Calculated properties

Task: estimate the r2SCAN+rVV10 result for Cu2 Li1 P1 Se4 [No. 31].
Answer: shear modulus 22 GPa and Young's modulus 59 GPa

Task: estimate the r2SCAN, harmonic result for Er2Hf2O7 [Fd-3m].
Answer: lowest optical phonon at Γ (negative if imaginary) by r2SCAN 29 cm⁻¹, highest phonon at Γ without the LO shift by r2SCAN 808 cm⁻¹, lowest phonon among the waves that double the cell (negative if imaginary) by r2SCAN 30 cm⁻¹, most imaginary phonon (negative, or 0 if there is none) by r2SCAN 0 cm⁻¹, top of the phonon spectrum by r2SCAN 814 cm⁻¹ and mean phonon frequency by r2SCAN 320 cm⁻¹